Within DFT (PBEsol), Ba2Rh (space group P-3m1) (on the lattice of Ba2Au) (remark: without LO-TO splitting) is found to have a maximum zone-center phonon frequency (no LO-TO splitting) of 93 1/cm.

Within r2SCAN+rVV10, SnS2 (space group R-3m) is found to have a volume per atom of 23 Å3/atom.

KAlSe2 (space group C2) was studied in DFT (r2SCAN), where its ρ equals 2.709 g/cm^3, its mean nearest-neighbor separation equals 2.607 Å, its lattice parameter a equals 12.61 Å, its b-axis lattice constant equals 7.315 Å, its c equals 6.111 Å and its conventional unit cell angle β equals 103.1 deg.

LaCO3F (space group P-62m) was studied in DFT (r2SCAN), where its volume per atom equals 12 Å3/atom.

Within revTPSS, Hf4N (space group Pm-3m) is found to have a near-Fermi-level density of states (DOS, window half-width ≈ 0.2 eV) of 0.860 states/eV per atom.

Hg2Cd2Se3Te (space group Pm) (-0.75% biaxial strain in the (100) plane) was studied in Stillinger-Weber (force field), where its volume per atom equals 29 Å3/atom.

Within MACE-MPA-0 (machine-learned potential), Pb4HgS3Se2 (space group I4mm) is found to have a K_0 of 40 GPa.

SrCaO2 (space group R-3m) was studied in vdW-DF2, where its volume per atom equals 16 Å3/atom.

BaLaCoO4 (space group I4mm) was studied in DFT (PBEsol), where its volume per atom equals 14 Å3/atom.

AgBi3O6 (space group P2/m) was studied in DFT (r2SCAN) (remark: doubtful: two programs disagree under PBEsol), where its CBM effective mass equals 2.10 mₑ.

LaScTa2O8 (space group C2) ((100) in-plane biaxial strain of -3%) was studied in RS-DDH, where its calculated minimum direct band gap equals 5.847 eV.

BaGe2O5 (space group P-1) was studied in DFT (r2SCAN), where its maximum zone-centre vibrational frequency of the computational cell equals 793.8 1/cm.

Ca2PdAu (space group Immm) was studied in DFT (r2SCAN), where its lattice parameter a equals 5.020 Å, its b-axis lattice constant equals 5.033 Å, its c equals 7.140 Å, its ρ equals 7.061 g/cm^3, its mean nearest-neighbor separation equals 3.080 Å and its Pd–neighbour distance averaged over the 8 closest atoms equals 3.083 Å.

TaPd2 (space group Immm) (-1.5% uniaxial strain along [001]) was studied in DFT (r2SCAN), where its softest optical mode frequency at q = 0 (negative if unstable) equals 117.1 1/cm.

TiNbMoZn (space group P4mm) was studied in DFT (PBEsol) (remark: without LO-TO splitting), where its maximum zone-center phonon frequency (no LO-TO splitting) equals 274 1/cm.

Within WC, Mg2ScSn (space group P4/mmm) ((001) in-plane biaxial strain of +1.2%) is found to have a calculated VBM–CBM gap of 0.0 eV.

Within SevenNet-l3i5 (machine-learned potential), YRh2Zn3 (space group P6/mmm) is found to have a softest optical mode frequency at q = 0 (negative if unstable) of 62.06 1/cm.

Within DFT (r2SCAN), Ti4TaIr3 (space group I4/mmm) is found to have a ρ(300 K) of 31 μΩ-cm.

B2 NiAl (space group Pm-3m) (+1.5% shear strain between [110] and [001]) was studied in DFT-LDA, where its softest optical mode frequency at q = 0 (negative if unstable) equals 301.0 1/cm.

ScSb3Se2Te4 (space group R3m) was studied in r2SCAN+D3(BJ), where its ΔH_f equals -0.5 eV/atom.

Within WC, KSrMg4 (space group F-43m) is found to have a volume per atom of 32 Å3/atom.

MgHg5Se4Te2 (space group P3m1) was studied in DFT (PBEsol), where its C44 equals 11.05 GPa, its ν_VRH equals 0.370, its polycrystalline longitudinal elastic wave velocity v_l equals 2.945 km/s, its shear sound speed (polycrystalline) equals 1.337 km/s and its Debye temperature (elastic) equals 143.9 K.

Ti5Mo3 (space group Im-3m) was studied in MACE-MPA-0 (machine-learned potential), where its ΔH_f equals 0.0 eV/atom.

Within PBEsol+D3, In2GaAlAs4 (space group R3m) is found to have a volume per atom of 25 Å3/atom.